Simulation summary

decomposition of adsorbed SiFI₃ to adsorbed SiI₃ and adsorbed F on silicon-terminated HfSi(210) (indexed with b < c < a); harmonic transition-state theory on rev-vdW-DF2 (remark: this method missed its lab check on barriers; an adsorbate has partly split; it probably has a faster way to split); decadic logarithm of the forward rate coefficient in s⁻¹ at 200 °C -2.2; decadic logarithm of the forward rate coefficient in s⁻¹ at 300 °C 0.4; decadic logarithm of the forward rate coefficient in s⁻¹ at 400 °C 2.2; log10 of the reverse rate constant in s⁻¹ at 300 °C, per site at unit coverages -4.7
gas-phase oxidative addition Ir(acac)(cod) + N2H4 → Ir(acac)(NH2)2(cod), acac: acetylacetonate, cod: 1,5-cyclooctadiene; PW6B95-D3(BJ)//ωB97X-D3(BJ) (remark: the same calculation in ωB97M-V missed its lab check on transition metals' reaction enthalpies); ΔH<sub>rxn</sub> at 298 K -25.1 kJ mol⁻¹
sapphire (aluminum oxide), defect pair of a Zn-for-Al substitution and a Zn-for-Al substitution, charge -1, spin 1/2, about C1 symmetry, nucleus: O with 2 Al at 1.86 to 1.96 Å and 2 Zn at 1.96 to 2.08 Å, with the most spin; r²SCAN on HSE06 geometries (remark: HSE06, which gave the structure, may spread the hole too far); ¹⁷O C<sub>Q</sub> -7.82 MHz; N↑ − N↓ in the atom's Voronoi cell 0.359 electrons
h-BN (space group P63/mmc), C on B's site next to interstitial H, at the measured lattice, charge +1, spin 1/2, about C3v symmetry, nucleus: B with 3 N at 1.44 to 1.47 Å, 2.37 Å from the atom with the most spin, mean of 3 alike; PBEsol on HSE06 geometries (remark: this charge is never the stable one); ¹¹B isotropic HFCC -2.12 MHz; axial part b of the boron-11 hyperfine tensor (where A∥ = a + 2b) 0.68 MHz; e²qQ/h for ¹¹B 3.42 MHz; N↑ − N↓ in the atom's Voronoi cell 0.004 electrons
nickel monoaluminide (NiAl) (space group No. 221), isolated 5.06 nm thick (110) slab, 25-layer slab; PBEsol on rescaled r²SCAN geometries (remark: this method missed its lab check on elements' work functions); work function Φ 4.85 eV
Si-C bond scission in Si(OSiH<sub>3</sub>)<sub>2</sub>(OH)-CH<sub>3</sub> (low-k SiCOH cluster model) by aqueous OH⁻ in the presence of N(CH<sub>3</sub>)<sub>4</sub>⁺, associative mechanism, 3 additional explicit waters, preformed etchant complex at 1 mol/L; PBE0-D3(BJ)/SMD//B3LYP-D4 (remark: this method missed its lab check; B3LYP-D4 and ωB97M-V disagree, so the saddle may be misplaced); Gibbs energy of activation at 25 °C taken as the largest increase from the reactants or any preceding minimum 146.7 kJ mol⁻¹; log10 k (Eyring, per bond, k in s⁻¹, 25 °C, 1 M preassociated etchant) -12.9
GeSe<sub>2</sub> with an amorphous structure, reaction Ge-Se + H2O → Ge-OH + H-Se of one molecule with one Ge-Se bond, breaking one 2.41 Å bond, chosen for its low saddle-point energy, between an attacked Ge with 4 Se ligands and a leaving Se linking 2 Ge at an angle of 108°; r²SCAN+rVV10 (remark: this method missed its lab check on reaction energies; a learned potential made the glass); reaction free energy ΔG (T = 25 °C, p = 1 bar for each gas) 0.32 eV; reaction free energy ΔG (T = 400 °C, p = 1 bar for each gas) 0.90 eV; reaction free energy ΔG (T = 900 °C, p = 1 bar for each gas) 1.62 eV
gaseous AlBr3(py), name: tribromo(pyridine)aluminium; binary-encounter-Bethe (BEB) theory on Hartree-Fock orbitals with an ωB97M-V threshold (remark: this method missed its lab check); maximum total electron-impact ionization cross section 25.5 Å²
reaction C2H2* → 2 CH* on Al-terminated D023-ZrAl3(110); harmonic transition-state theory on optB88-vdW//rev-vdW-DF2 (remark: the same calculation in rev-vdW-DF2 missed its lab check on barriers); decadic logarithm of the forward rate coefficient in s⁻¹ at 200 °C 3.0; decadic logarithm of the forward rate coefficient in s⁻¹ at 300 °C 4.8; decadic logarithm of the forward rate coefficient in s⁻¹ at 400 °C 6.1; log10 of the reverse rate constant in s⁻¹ at 300 °C, per site at unit coverages 3.3; log₁₀ of the surface reaction probability per collision from the gas phase at 300 °C 0.0
amorphous phase of In-Ga-Zn-O with 5:1:6 cation stoichiometry, O atom (bonded to 1 In, 1 Ga and 2 Zn at 1.90 to 2.18 Å), quenched, defect-free, sample ID 5; LAK on r²SCAN geometries (remark: such values missed their lab check; a learned potential made the glass); ¹⁷O quadrupolar coupling constant C_Q 2.51 MHz
the gas-phase dissociative ionization e⁻ + SiH2(SMe) → SiH2 + SMe⁺ (rearranged) + 2 e⁻; B2GP-PLYP-D3(BJ)//ωB97X-D3(BJ) (remark: not checked against measurements); E<sub>th</sub> (thermochemical, 0 K) 10.67 eV
AlN, layered hexagonal, buckling suppressed by constraint, cation-site dopants Mg (8.33%) and Hf (8.33%), epitaxially strained to the (0001) plane of the wurtzite phase at -3% biaxial strain, single Al<sub>40</sub>Mg<sub>4</sub>Hf<sub>4</sub>N<sub>48</sub> SQS; DFT-LDA (remark: not checked against measurements); energy relative to the wurtzite film 539.6 meV per formula unit
sinoite (disilicon dinitride oxide), defect pair of O on the N site and an Al-for-Si substitution, charge 0, atom: O with 2 Si at 1.72 to 1.73 Å and 1 Al at 1.88 Å, part of the defect; r²SCAN ΔSCF (remark: such values missed their lab check); change in oxygen 1s binding energy from its perfect-crystal value 1.73 eV; initial-state contribution to the O 1s core-level shift relative to the perfect crystal 1.77 eV; final-state contribution to the O 1s core-level shift relative to the perfect crystal -0.04 eV
cubic gallium(III) arsenide, defect pair of an As-site vacancy and a Be-for-Ga substitution, charge -1, spin 1/2, about Cs symmetry, nucleus: Ga with 3 As at 2.51 to 2.64 Å and 1 Ga at 2.85 Å, 3.55 Å from the atom with the most spin, mean of 2 alike; hybrid DFT (HSE06) (remark: this charge is never the stable one; the isotropic part lacks core polarization); ⁶⁹Ga principal hyperfine coupling constant (smallest in magnitude) 212 MHz; intermediate-magnitude principal value of the ⁶⁹Ga hyperfine tensor 220 MHz; largest-magnitude principal value of the ⁶⁹Ga hyperfine tensor 242 MHz
w-aluminum nitride, defect pair of a N-site vacancy and a Si-for-Al substitution, charge +1, spin 1/2, about Cs symmetry, nucleus: Al with 4 N at 1.87 to 1.92 Å, 3.09 Å from the atom with the most spin, mean of 2 alike; hybrid DFT (HSE06) (remark: the isotropic part lacks core polarization); isotropic ²⁷Al HFCC 12.0 MHz; b(²⁷Al) = (A<sub>∥</sub> − A<sub>iso</sub>)/2 1.14 MHz
an extra C atom in amorphous TiN, mean over cells, no tunneling; PBEsol + harmonic transition-state theory on rescaled r²SCAN geometries and vibrations (remark: not checked against measurements; a site's energy may be too low, if the glass itself settled; a most stable site has a host atom moved to another place, and a lower one may have been missed; leaves out a cell with no converged saddle; for H in metallic glasses such barriers are mostly above the measured ones; a learned potential made the glass; may be off by several orders of magnitude); decadic logarithm of the 25 °C diffusion constant in m²/s -65.4; decadic logarithm of the 100 °C diffusion constant in m²/s -53.6; decadic logarithm of the 400 °C diffusion constant in m²/s -32.7